{"compound": "Ba3MgY3Se8", "space_group": "R-3m", "system": "neutral Mg-on-Se antisite (6-fold site), 30-atom cell, from the pure elements", "method": "HSE06", "remark": "doubtful: it includes the strain energy of another functional's geometry", "defect formation energy [eV]": 6.71}
{"compound": "Y4BiAs2Se", "space_group": "P2/m", "method": "rev-vdW-DF2", "density of electronic states g(E) within roughly 0.4 eV on either side of the Fermi level [states/eV per atom]": 0.275}
{"compound": "Sr3Al2Ge4(110)", "space_group": "C2/m", "system": "11.8 Å thin film", "method": "r²SCAN", "remark": "doubtful: the differences between the cells may be largely numerical noise or rounding", "electron work function [eV]": 3.09}
{"compound": "luzonite (Cu3AsS4)", "system": "Na_As center, 1 out of 4", "method": "r²SCAN", "ΔE_sub [eV]": 0.19}
{"compound": "cadmium silicon diphosphide (CdSiP2)", "space_group": "I-42d", "system": "vanadium substitutional on cadmium, 1 out of 10", "method": "r2SCAN+rVV10", "net magnetic moment of the simulation cell (spin only) [μB]": 3, "maximum local spin moment [μB]": 2.319}
{"compound": "LiVSe2", "space_group": "R3m", "method": "GGA-PBEsol", "elastic modulus C13 [GPa]": 33.32, "elastic modulus C33 [GPa]": 110.0, "elastic modulus C44 [GPa]": 41.05, "polycrystalline Poisson's ratio ν (Hill average)": 0.217, "longitudinal wave velocity of the polycrystalline aggregate [km/s]": 4.957, "isotropic aggregate V_S [km/s]": 2.978}
{"compound": "Ti2PdS6", "space_group": "P-1", "system": "2D sheet, 3 monolayers", "method": "MS-B86bl", "VBM depth below vacuum [eV]": 5.53}
{"compound": "Sc3ZnAl2(101)", "space_group": "P4/mmm", "system": "12.5 Å thin film", "method": "HSE06", "density of electronic states g(E) within roughly 0.2 eV on either side of the Fermi level [states/eV per atom]": 0.528}
{"compound": "TaAu", "system": "(101) slab, slab thickness ca. 8 Å, Miller indices {221} in the underlying cubic lattice, Hg substitution at the outermost Au positions", "method": "GGA-PBEsol", "nearest-neighbor distance averaged over all atoms [Å]": 2.759, "height difference Δz between the highest and lowest atoms [Å]": 6.700, "distance from a substituted site to the nearest host atom in the film [Å]": 3.008}
{"compound": "CaMg2P2O8(10-11)", "space_group": "P-3", "system": "7.7 Å thin film", "method": "BEEF-vdW", "remark": "doubtful: it includes the strain energy of another functional's geometry", "surface energy per unit area [J/m^2]": 0.54}
{"compound": "β-magnesium molybdate", "space_group": "C2/m", "system": "Pd_Mg center (site 1 of 2), 1 out of 4", "method": "GGA-PBEsol", "net magnetic moment of the simulation cell (spin only) [μB]": 2, "maximum local spin moment [μB]": 1.204}
{"compound": "Sb2Si3S9", "space_group": "P63/m", "method": "r²SCAN", "mean atomic volume [Å3/atom]": 26.8}
{"compound": "CdZnO2", "space_group": "P2", "system": "Al_Zn center (site 2 of 2), 1 out of 6", "method": "revTPSS", "remark": "doubtful: it includes the strain energy of another functional's geometry", "ΔE_sub [eV]": -4.05}
{"compound": "NiHgF6", "space_group": "R-3", "system": "Ga substituting for Hg, 1 in 4", "method": "rMGGAC", "net magnetic moment of the simulation cell (spin only) [μB]": 1, "maximum local spin moment [μB]": 0.459}
{"compound": "K2NaGa3Te6", "space_group": "C2/m", "method": "PET-MAD-S 1.6 (machine-learned potential)", "bulk elastic modulus [GPa]": 31}
{"compound": "ZrIr2Si(001)", "space_group": "Cmcm", "system": "10.3 Å thin film", "method": "HSE06", "density of electronic states g(E) within roughly 0.2 eV on either side of the Fermi level [states/eV per atom]": 0.447}
{"compound": "NbRuCo4", "space_group": "F-43m", "system": "Zr substituting for Nb, 1 in 4", "method": "PET-OMat-S (machine-learned potential)", "ΔE_sub [eV]": -0.60}
{"compound": "PoSe", "space_group": "P4/mmm", "method": "GGA-PBEsol", "bulk elastic modulus [GPa]": 55}
{"compound": "IrPdSi2", "space_group": "Pmc21", "system": "(110) surface, 9.0 Å film", "method": "r2SCAN+SOC", "remark": "doubtful: it includes the strain energy of another functional's geometry", "surface energy per unit area [J/m^2]": 1.59}
{"compound": "Co4Ni5", "space_group": "I4/mmm", "system": "(100) surface, 3.7 Å film", "method": "SOGGA", "net magnetization [Bohr magnetons per atom]": 1.25}
{"compound": "HfTiSi2O8", "space_group": "Pm", "system": "N_O center (site 8 of 8), 1 out of 32", "method": "HSE06", "calculated largest gap near E_F [eV]": 2.979, "calculated occupied-unoccupied gap [eV]": 2.979, "net magnetic moment of the simulation cell (spin only) [μB]": 1, "maximum local spin moment [μB]": 0.682}
{"compound": "FrRbK2Br2Cl2", "space_group": "P2/m", "method": "MS1", "ΔH_f [eV per atom]": -1.98}
{"compound": "LaYGe3", "space_group": "C2/c", "method": "HSE06", "density of electronic states g(E) within roughly 0.4 eV on either side of the Fermi level [states/eV per atom]": 0.423}
{"compound": "MgCd2Hg2Te5(010)", "space_group": "Imm2", "system": "4.6 Å thin film", "method": "HSE06", "calculated energy gap [eV]": 2.30}
{"compound": "CoPd", "space_group": "P-3m1", "system": "(10-10) surface, 6.8 Å film", "method": "r²SCAN", "density of electronic states g(E) within roughly 0.2 eV on either side of the Fermi level [states/eV per atom]": 1.042, "spin polarization near the Fermi level [%]": -57.70, "maximum local spin moment [μB]": 2.150}
{"compound": "Ba2S", "space_group": "P4/nmm", "system": "S_i^{0} center, 24 atoms per supercell", "method": "r²SCAN", "density of electronic states g(E) within roughly 0.4 eV on either side of the Fermi level [states/eV per atom]": 0.724}
{"compound": "Y5InAl4(110)", "space_group": "P4/mmm", "system": "5.1 Å thin film", "method": "r²SCAN", "surface energy per unit area [J/m^2]": 1.07}
{"compound": "SrRh2Al2", "space_group": "P4/nmm", "method": "LDA", "density of electronic states g(E) within roughly 0.2 eV on either side of the Fermi level [states/eV per atom]": 0.440}
{"compound": "KAuCl2", "space_group": "C2/m", "method": "GGA-PBEsol", "mean atomic volume [Å3/atom]": 37.6}
{"compound": "MgCd3Te4(010)", "space_group": "Cm", "system": "11.5 Å thin film", "method": "HSE06", "surface energy per unit area [J/m^2]": 0.23}
{"compound": "YbPdTl", "space_group": "P31m", "system": "Ga substituting for Tl, 1 in 9", "method": "LDA", "remark": "doubtful: it includes the strain energy of another functional's geometry", "ΔE_sub [eV]": -0.45}
{"compound": "Hf5Ti2C7", "space_group": "P-1", "system": "Zr_Hf center (site 3 of 3), 1 out of 10", "method": "GGA-PBEsol", "ΔE_sub [eV]": 0.17}